[transition-state theory on rev-vdW-DF2//r2SCAN+rVV10] a-SiO₂ with a surface OH coverage of 4.1 per nm², reaction O-H* + AlEt3 → O-AlEt2* + C2H6 (AlEt3 = triethylaluminium) at a full inhibitor layer of (dimethylamino)trimethylsilane (bound by SiMe3(NMe2) + H* → SiC3H9* + C2H7N; 2.8 per nm²), less one molecule per cell,, 1.45 nm² cell, gas at 10 Pa (remark: not checked against measurements; one patch of a glass that a learned potential made; the slab has a lower form; with estimated vibrations): Arrhenius activation energy of the reaction from the adsorbed state at 250 °C = 0.64 eV, log10 of the surface reaction rate constant relative to the adsorbed state, k in s⁻¹, T = 250 °C = 6.9, log10(k_−1/s⁻¹) for the reverse step at 250 °C = -10.8, −kB d ln k_des/d(1/T) of the gaseous product at 250 °C = 0.19 eV, decadic logarithm of the rate constant for release of the gaseous product from the surface in s⁻¹ at 250 °C = 12.8, log10 of the reactive uptake coefficient at 250 °C = -4.5